First-principles data

Zn<sub>2</sub>Cu<sub>2</sub>Ge (#164) was studied in DFT-PBEsol, where its DOS within ~0.4 eV of E<sub>F</sub> equals 0.238 states/eV per atom and its ω<sub>max</sub>(Γ) of the simulation cell equals 233.4 cm-1.